Computed values

When the H-elimination step cyclo[C(CHC)CH(O)CHCHCH]* → cyclo[C(CHC)CH(O)CHCCH]* + H* on an Rh(100) slab is calculated with optB88-vdW//rev-vdW-DF2 (remark: the same calculation in rev-vdW-DF2 missed its lab check), the activation barrier from the adsorbed reactant is 1.07 eV. When the gas-phase ligand exchange RhCl3 + Al(N(CH3)2)3 → Rh(N(CH3)2)Cl2 + Al(N(CH3)2)2Cl is calculated with collision theory for hard spheres 5 Å across (remark: not checked against measurements; no saddle was found, and the real rate may be far lower; needs a change of spin, so may be far slower; the pair may be trapped as a complex), the log10 of an upper bound on the rate constant in cm³ molecule⁻¹ s⁻¹ (100 °C, triplet path, high-pressure limit) is -9.6, the log10 of an upper bound on the rate constant in cm³ molecule⁻¹ s⁻¹ (200 °C, triplet path, high-pressure limit) is -9.6, the log10 of an upper bound on the rate constant in cm³ molecule⁻¹ s⁻¹ (300 °C, triplet path, high-pressure limit) is -9.5 and the log10 of an upper bound on the rate constant in cm³ molecule⁻¹ s⁻¹ (400 °C, triplet path, high-pressure limit) is -9.5. When the (Ca_{Y} + V_{O}) complex in cubic Y2O3 (Ia-3) (charge 0, spin 1/2, on the Y site with 6 O at a mean 2.28 Å, about C1 symmetry, nucleus: Y with 5 O at 2.20 to 2.31 Å, 4.24 Å from the atom with the most spin) is calculated with HSE (remark: the isotropic part lacks core polarization), the isotropic ⁸⁹Y hyperfine coupling a is -70.2 MHz and the axial ⁸⁹Y hyperfine coupling b (A∥ = a + 2b) is -4.72 MHz. We ran LC-ωPBE-D3(BJ)/SMD//B3LYP-D4 on the aqueous oxidation of the Si-Si bond of Si(SiH3)3-SiH3 (a cluster model of silicon) by H2O2 with HF (3 further explicit waters, etchant at 1 mol/L, its parts already together, an alternative to the lowest path found, one-step oxidation) (remark: this method missed its lab check) and found that its Gibbs energy barrier at 25 °C (largest rise from the reactants or any minimum reached first) is 140.9 kJ/mol. We ran r²SCAN on MgZnO2 (Pmc2₁) with 12.5% W substitution for Mg (2.6×10²¹ cm⁻³) (neutral dopants arranged periodically in an ordered alloy, cell fixed to the undoped r2SCAN cell) (remark: not checked against measurements; the host is distorted throughout the cell) and found that its mean linear lattice strain if the cell were freed is 0.654 %, its lattice strain along a if the cell were freed is -0.689 %, its lattice strain along b if the cell were freed is 1.322 %, its lattice strain along c if the cell were freed is 1.329 %, its linear lattice strain per dopant density is 2.47 Å³ and its theoretical change in the band gap from the dopants' lattice strain alone is -0.100 eV. When Mg at the Ru(0001)/N-terminated wurtzite AlN(000-1) coincidence interface (one solute per 0.76 nm² of interface, lattice-matched at 4:3 surface cells with a 30° twist, mismatch strain of 0.5% and 0.5% taken up by AlN) is calculated with r²SCAN (remark: this method missed its lab check; an idealized interface, with no sites tried inside the AlN; includes a transfer of charge that parted faces wouldn't have), the Rice-Wang change in the work of separation per solute atom (negative if embrittling) (solute on the AlN fracture surface) is -2.60 eV and the change in the work of separation per area (solute on the AlN fracture surface) is -0.55 J/m². When a Si dangling bond back-bonded to three O atoms near the SiO2/Si(001) interface (3.1 Å into the amorphous SiO2 from interface 1, total charge 0, reaction: Si• + H2O → Si-OH + H) is calculated with r²SCAN (remark: one path at one site in one model; the bonds that change differ from those named; the released atom ends up bonded, not free; only H's modes are counted; not checked against measurements), the zero-point correction to the forward barrier (with hydrogen) is -0.257 eV, the zero-point correction to the forward barrier (with deuterium) is -0.182 eV, the zero-point correction to the reverse barrier (with hydrogen) is -0.160 eV, the zero-point correction to the reverse barrier (with deuterium) is -0.113 eV, the zero-point correction to the reaction energy (with hydrogen) is -0.097 eV and the zero-point correction to the reaction energy (with deuterium) is -0.068 eV. When a free-standing 1.65 nm diameter [100] nanowire of NbAs (I41md) (42 atoms per repeat, as Nb21As21) is calculated with PBEsol on rescaled r2SCAN geometries (remark: this method missed its lab check on elements' work functions; partly reconstructed from the ideal cut), the work function is 4.07 eV.